Computed values

Compound & Symmetry & Case & Method & Remark & Result \\
\hline
tetragonal NiAu$_4$Cu$_5$(110) surface & P4/mmm & thickness t = 6.2 Å & r²SCAN & - & density of states within about 0.2 eV of the Fermi energy 0.491 states/eV per atom \\
C14 TiCr$_2$(10$\bar{1}$0) surface & P6$_3$/mmc & thickness t = 4.2 Å & r2SCAN+rVV10 & - & density of states within about 0.2 eV of the Fermi energy 1.337 states/eV per atom \\
monoclinic V$_3$Rh$_7$(100) surface & C2/m & thickness t = 13.3 Å & HSE & - & density of states within about 0.2 eV of the Fermi energy 0.559 states/eV per atom \\
monoclinic TaV$_2$N & C2/m & - & AM05 & - & density of states within about 0.2 eV of the Fermi energy 0.577 states/eV per atom; average band velocity magnitude at E$_F$ 3.296 10⁵ m/s \\
orthorhombic Ca$_2$Pd$_2$Cu(100) surface & Fdd2 & thickness t = 9.6 Å & r²SCAN & - & density of states within about 0.2 eV of the Fermi energy 0.346 states/eV per atom \\
tetragonal W$_2$Al$_5$(100) surface & P4/mbm & thickness t = 13.7 Å & HSE & doubtful & density of states within about 0.2 eV of the Fermi energy 0.392 states/eV per atom \\
Zr6MoRh & I4/mmm & (100) surface, 7.0 Å film & r2SCAN+D3(BJ)-ATM & - & density of states within about 0.2 eV of the Fermi energy 0.842 states/eV per atom \\
cubic Mg$_2$AuAg(110) surface & Fm$\bar{3}$m & thickness t = 9.2 Å & HSEsol & - & density of states within about 0.2 eV of the Fermi energy 0.308 states/eV per atom \\
tetragonal YAu$_4$Sn & P4/mmm & - & HSEsol & - & density of states within about 0.2 eV of the Fermi energy 0.309 states/eV per atom \\
La$_3$RhAu & - & slab cut parallel to the (110) plane, slab thickness of about 12 Å, indexed in the ordered cell, La atoms nearest the surface replaced with Lu & r²SCAN & - & density of states within about 0.2 eV of the Fermi energy 0.969 states/eV per atom \\
tetragonal Nb$_5$WMn$_4$(101) surface & P4/mmm & thickness t = 6.0 Å & HSE & doubtful: the cells may be in different spin or electronic states, so their differences needn't come from the stated change & density of states within about 0.2 eV of the Fermi energy 0.579 states/eV per atom \\
tetragonal Ti$_2$MnIn(110) surface & P4/mmm & thickness t = 6.4 Å & WC & - & density of states within about 0.2 eV of the Fermi energy 0.812 states/eV per atom \\
Hf3PTe3 & P21/m & (010) surface, 9.6 Å film & GGA-PBEsol & - & density of states within about 0.2 eV of the Fermi energy 0.461 states/eV per atom \\
hexagonal Mg$_3$Y$_3$Ir$_2$Au(10$\bar{1}$0) surface & P$\bar{6}$2m & thickness t = 6.4 Å & r2SCAN+SOC & - & density of states within about 0.2 eV of the Fermi energy 0.539 states/eV per atom \\
hexagonal Co$_2$AgAl(11$\bar{2}$0) surface & P$\bar{6}$m2 & thickness t = 4.0 Å & HISS & - & density of states within about 0.2 eV of the Fermi energy 0.259 states/eV per atom; maximum site-projected spin moment 2.011 Bohr magnetons \\
rhombohedral Ni$_3$Ge$_2$ & R$\bar{3}$m & - & DFT-LDA & - & density of states within about 0.2 eV of the Fermi energy 0.583 states/eV per atom \\
hexagonal Sc$_3$CoIn$_3$Ge$_2$(10$\bar{1}$0) surface & P$\bar{6}$2m & thickness t = 12.1 Å & GGA-PBEsol & - & density of states within about 0.2 eV of the Fermi energy 0.562 states/eV per atom \\
CaFeCoC2 & I-4m2 & (100) surface, 5.1 Å film & r²SCAN & - & density of states within about 0.2 eV of the Fermi energy 0.455 states/eV per atom \\
SrRuGa & - & slab cut parallel to the (101) plane, slab thickness of about 8 Å, indexed in the ordered cell, Ga atoms nearest the surface replaced with Sn & GGA-PBEsol & - & density of states within about 0.2 eV of the Fermi energy 0.962 states/eV per atom \\
rhombohedral TiMo$_4$ & R$\bar{3}$m & - & DFT-LDA & - & density of states within about 0.2 eV of the Fermi energy 0.551 states/eV per atom \\
tetragonal Fe$_4$NiAl$_5$(110) surface & P4/mmm & thickness t = 8.1 Å & BEEF-vdW & - & density of states within about 0.2 eV of the Fermi energy 0.769 states/eV per atom; spin polarization ratio near the Fermi energy -44.32 %; maximum site-projected spin moment 2.081 Bohr magnetons \\
hexagonal Sc$_3$Pt$_2$Ag$_3$(10$\bar{1}$0) surface & P$\bar{6}$2m & thickness t = 12.5 Å & SG4 & - & density of states within about 0.2 eV of the Fermi energy 0.653 states/eV per atom \\
trigonal Ir$_2$In$_3$ & P$\bar{3}$m1 & - & r2SCAN+SOC & - & density of states within about 0.2 eV of the Fermi energy 0.588 states/eV per atom \\
AuAg4Sn & Amm2 & - & BEEF-vdW & - & density of states within about 0.2 eV of the Fermi energy 0.250 states/eV per atom \\
MoNi2 & I4/mmm & - & vdW-DF3-opt1 & - & density of states within about 0.2 eV of the Fermi energy 0.997 states/eV per atom; average band velocity magnitude at E$_F$ 3.305 10⁵ m/s \\
tetragonal Zr$_5$MoRh$_4$ & P4/mmm & - & GGA-PBEsol & - & density of states within about 0.2 eV of the Fermi energy 0.797 states/eV per atom \\
trigonal PtNi$_3$Al$_6$(11$\bar{2}$0) surface & P3m1 & thickness t = 6.1 Å & GGA-PBEsol & doubtful & density of states within about 0.2 eV of the Fermi energy 0.496 states/eV per atom \\
trigonal Ti$_3$Pd$_4$In$_2$(10$\bar{1}$0) surface & P$\bar{3}$m1 & thickness t = 11.5 Å & GGA-PBEsol & - & density of states within about 0.2 eV of the Fermi energy 0.871 states/eV per atom; spin polarization ratio near the Fermi energy 5.97 %; maximum site-projected spin moment 0.674 Bohr magnetons \\
trigonal RhPd$_2$In$_6$(0001) surface & P$\bar{3}$m1 & thickness t = 10.8 Å & WC & doubtful & density of states within about 0.2 eV of the Fermi energy 0.494 states/eV per atom \\
cubic CoAgAl$_2$(110) surface & Fm$\bar{3}$m & thickness t = 6.4 Å & r²SCAN & - & density of states within about 0.2 eV of the Fermi energy 0.534 states/eV per atom \\
tetragonal WMo$_2$O$_6$(001) surface & P4$_2$/mnm & thickness t = 16.2 Å & r2SCAN+rVV10 & - & density of states within about 0.2 eV of the Fermi energy 0.175 states/eV per atom \\
hexagonal TaGe$_2$(11$\bar{2}$0) surface & P6$_2$22 & thickness t = 6.6 Å & vdW-DF3-opt1 & - & density of states within about 0.2 eV of the Fermi energy 0.502 states/eV per atom \\